First-principles data

Formula  Symmetry  Case  Method  Remark  Result
CaPdBi(100) surface  Pnma  3.7 Å slab  r²SCAN  -  density of states within about 0.2 eV of the Fermi level 0.582 states/eV per atom
BaMg$_2$AuSi(100) surface  I4mm  4.5 Å slab  optB88-vdW  doubtful  density of states within about 0.2 eV of the Fermi level 0.702 states/eV per atom
Y3CoTe  P21/m  (010) surface, 9.7 Å film  HISS+SOC  -  density of states within about 0.2 eV of the Fermi level 0.533 states/eV per atom
Ir2Ni  Pnma  (001) surface, 15.8 Å film  HISS  -  density of states within about 0.2 eV of the Fermi level 0.800 states/eV per atom
TiTaNbRh(110) surface  P4mm  6.7 Å slab  mBEEF  -  density of states within about 0.2 eV of the Fermi level 1.298 states/eV per atom
Ta$_2$CN(11-20) surface  P-6m2  7.4 Å slab  MS1  -  density of states within about 0.2 eV of the Fermi level 0.558 states/eV per atom
Ti$_2$PtCuAl$_2$  P-6m2  -  r²SCAN  -  density of states within about 0.2 eV of the Fermi level 0.804 states/eV per atom
RhPt  R-3m  (10-11) surface, 4.7 Å film  WC  -  density of states within about 0.2 eV of the Fermi level 1.907 states/eV per atom
ScZr$_4$Co$_5$(101) surface  P4/mmm  9.2 Å slab  r²SCAN  -  density of states within about 0.2 eV of the Fermi level 0.501 states/eV per atom; spin polarisation near the Fermi level 43.92 %; largest spin moment on one atom 1.561 μB
FeIr$_2$Rh  Pmm2  -  optB88-vdW  not the ground state  density of states within about 0.2 eV of the Fermi level 1.182 states/eV per atom; mean Fermi velocity 3.341 10⁵ m/s; spin polarisation near the Fermi level -10.50 %; largest spin moment on one atom 2.383 μB
Ir5Rh4  I4/mmm  (100) surface, 4.0 Å film  HSE  -  density of states within about 0.2 eV of the Fermi level 0.883 states/eV per atom
Ru$_2$CoNi$_3$(11-20) surface  P3m1  5.2 Å slab  HSE  -  density of states within about 0.2 eV of the Fermi level 0.333 states/eV per atom; spin polarisation near the Fermi level 18.52 %; largest spin moment on one atom 2.163 μB
Ti$_4$AgZn  -  (110) film, thickness ≈ 8 Å  GGA-PBEsol  -  density of states within about 0.2 eV of the Fermi level 1.602 states/eV per atom
Au3Ga2Al  Pmmn  (001) surface, 5.2 Å film  GGA-PBEsol  -  density of states within about 0.2 eV of the Fermi level 0.351 states/eV per atom
Sc$_3$RhCu$_2$(10-10) surface  P-3m1  7.8 Å slab  HSE  -  density of states within about 0.2 eV of the Fermi level 0.651 states/eV per atom
MgLaSc2Pd4  R-3m  (11-20) surface, 9.1 Å film  r²SCAN  -  density of states within about 0.2 eV of the Fermi level 0.623 states/eV per atom
Ag$_4$Cu$_3$  C2/m  -  HSEsol  -  density of states within about 0.2 eV of the Fermi level 0.217 states/eV per atom
YZr$_3$C$_2$S$_2$(11-20) surface  P3m1  3.4 Å slab  HSE  -  density of states within about 0.2 eV of the Fermi level 0.326 states/eV per atom
MgY$_3$Ir$_3$Zn$_2$(010) surface  Amm2  12.2 Å slab  HSE12s  -  density of states within about 0.2 eV of the Fermi level 0.339 states/eV per atom
dihafnium silicide  -  (10-10) film, thickness of about 12 Å, with substitution of the outermost Hf by Ti  HSE12s  -  density of states within about 0.2 eV of the Fermi level 0.455 states/eV per atom; spin polarisation near the Fermi level -21.50 %; largest spin moment on one atom 1.374 μB
MnFe$_2$Ni$_3$(100) surface  C2/m  11.1 Å slab  GGA-PBEsol  doubtful  density of states within about 0.2 eV of the Fermi level 1.381 states/eV per atom; spin polarisation near the Fermi level -26.65 %; largest spin moment on one atom 2.775 μB
Ta3C2  R-3c  (10-11) surface, 9.0 Å film  HSE03  -  density of states within about 0.2 eV of the Fermi level 0.424 states/eV per atom
Sc$_2$TiB$_6$(10-10) surface  P6/mmm  13.9 Å slab  HSE  -  density of states within about 0.2 eV of the Fermi level 0.235 states/eV per atom
La2AlSi  Amm2  (010) surface, 4.5 Å film  HSE  doubtful  density of states within about 0.2 eV of the Fermi level 0.955 states/eV per atom
Sc$_2$SbSe(100) surface  Pnma  6.8 Å slab  r²SCAN  -  density of states within about 0.2 eV of the Fermi level 0.728 states/eV per atom
Ru$_2$Ni(001) surface  Cmcm  8.4 Å slab  r²SCAN  -  density of states within about 0.2 eV of the Fermi level 1.021 states/eV per atom
Pd$_2$CuIn(11-20) surface  P3m1  7.3 Å slab  HSE  -  density of states within about 0.2 eV of the Fermi level 0.363 states/eV per atom
LaYFe2CGe2  Cm  -  vdW-DF3-opt2  -  density of states within about 0.2 eV of the Fermi level 0.546 states/eV per atom
Ti$_4$Al$_5$(110) surface  I4/mmm  6.1 Å slab  r²SCAN  -  density of states within about 0.2 eV of the Fermi level 1.126 states/eV per atom
Ta$_5$Mo$_2$(0001) surface  R-3m  19.5 Å slab  GGA-PBEsol  -  density of states within about 0.2 eV of the Fermi level 1.066 states/eV per atom
YScIrNi(110) surface  F-43m  6.9 Å slab  HISS  doubtful  density of states within about 0.2 eV of the Fermi level 0.543 states/eV per atom
RhPd  -  (0001) film, approximately 9 Å in thickness, {0001}-oriented in the parent hexagonal frame, lithium in place of the outermost palladium  DFT-LDA  -  density of states within about 0.2 eV of the Fermi level 1.012 states/eV per atom